First-principles data

| Crystal | System | Functional | Remark | Initial-state chemical shift of the O 1s binding energy from its mean in the defect-free film [eV] | Initial-state oxygen 1s core-electron binding energy minus that of the same atom without the defect [eV] |
|---|---|---|---|---|---|
| amorphous In-Ga oxide (In:Ga = 1:1) | O atom (neighbours Ga at 1.85 Å (which has 6 O), Ga at 1.96 Å (5 O), In at 2.01 Å (5 O); 2.88 Å from the defect) at an O vacancy holding one H (charge -1; as H on metal; the missing O was bonded to 1 In and 2 Ga; nearest metals Ga at 1.9 Å, Ga at 2.1 Å, In at 2.2 Å, In at 3.5 Å and Ga at 3.7 Å) | r²SCAN | not checked against measurements; a learned potential made the glass; metals trap two of the electrons, and in HSE06 such forms are almost never as stable as charge +1; without the cell's charged background, about 0.2 eV higher per unit of positive charge; with the core hole its sign may differ | -0.50 | -0.78 |
| amorphous In-Ga-Zn-O (In:Ga:Zn = 4:2:3) | O atom (bonded to 3 In and 1 Zn; 3.28 Å from the defect) at an O vacancy holding two H (charge +2; as one H on metal and a hydroxyl; the missing O was bonded to 4 In; nearest metals In at 2.1 Å, In at 2.3 Å, In at 2.6 Å, In at 2.6 Å and In at 3.3 Å) | r²SCAN | not checked against measurements; a learned potential made the glass; without the cell's charged background, about 0.2 eV higher per unit of positive charge; with the core hole its sign may differ | -0.17 | 0.10 |
| amorphous-phase InGaZnO4 | O atom (bonded to 2 In and 2 Zn; 3.80 Å from the defect) at an O vacancy holding two H (charge +2; as one H on metal and a hydroxyl; the missing O was bonded to 3 In and 1 Ga; nearest metals In at 2.1 Å, In at 2.2 Å, Ga at 2.3 Å, In at 2.4 Å and Ga at 3.4 Å) | r²SCAN | not checked against measurements; a learned potential made the glass; without the cell's charged background, about 0.2 eV higher per unit of positive charge; with the core hole its sign may differ | -0.10 | -0.01 |
| amorphous In-Ga-Zn oxide (In:Ga:Zn = 1:4:1) | O atom (bonded to 3 Ga; 3.25 Å from the defect) at an O vacancy holding one H (charge -1; as H on metal; the missing O was bonded to 1 In and 2 Ga; nearest metals Ga at 1.5 Å, In at 1.6 Å, Ga at 2.3 Å, Ga at 3.3 Å and Zn at 3.6 Å) | r²SCAN | not checked against measurements; a learned potential made the glass; metals trap two of the electrons, and in HSE06 such forms are almost never as stable as charge +1; without the cell's charged background, about 0.2 eV higher per unit of positive charge; with the core hole its sign may differ | -0.28 | 0.03 |
| amorphous In-Ga oxide (In:Ga = 1:2) | O atom (bonded to 1 In and 2 Ga; 3.56 Å from the defect) at interstitial H (charge -1; as a hydroxyl; nearest metals In at 2.4 Å, In at 2.7 Å, In at 2.7 Å, In at 2.8 Å and In at 3.0 Å) | r²SCAN | not checked against measurements; a learned potential made the glass; it may ionize in a larger cell; metals trap two of the electrons, and in HSE06 such forms are almost never as stable as charge +1; includes a lasting rearrangement of the glass; without the cell's charged background, about 0.2 eV higher per unit of positive charge; with the core hole its sign may differ | 0.57 | -0.04 |
| amorphous In-Ga-Zn-O (In:Ga:Zn = 2:1:1) | O atom (bonded to 2 In and 2 Zn; 2.87 Å from the defect) at an O vacancy holding two H (charge 0; as two H on metals; the missing O was bonded to 2 In and 2 Zn; nearest metals Zn at 2.0 Å, In at 2.1 Å, In at 2.2 Å, Zn at 2.5 Å and Zn at 3.4 Å) | r²SCAN | not checked against measurements; a learned potential made the glass; with the core hole its sign may differ | 0.42 | 0.20 |
| amorphous indium-gallium oxide (2:1 In:Ga) | O atom (bonded to 1 In and 2 Ga; 1.53 Å from the defect) at an O vacancy holding one H (charge +1; as H on metal; the missing O was bonded to 1 In and 2 Ga; nearest metals Ga at 2.1 Å, Ga at 2.5 Å, In at 3.1 Å, Ga at 3.2 Å and Ga at 3.6 Å) | r²SCAN | not checked against measurements; a learned potential made the glass; without the cell's charged background, about 0.2 eV higher per unit of positive charge; with the core hole its sign may differ | 0.17 | 0.64 |
| amorphous In-Ga-Zn oxide (In:Ga:Zn = 1:2:1) | O atom (bonded to 1 In and 2 Ga; 2.68 Å from the defect) at an O vacancy holding two H (charge 0; as two H on metals; the missing O was bonded to 1 In, 2 Ga and 1 Zn; nearest metals Zn at 1.9 Å, Ga at 2.0 Å, In at 2.2 Å, Ga at 3.0 Å and Ga at 3.2 Å) | r²SCAN | not checked against measurements; a learned potential made the glass; includes a lasting rearrangement of the glass; with the core hole its sign may differ | -0.30 | -0.49 |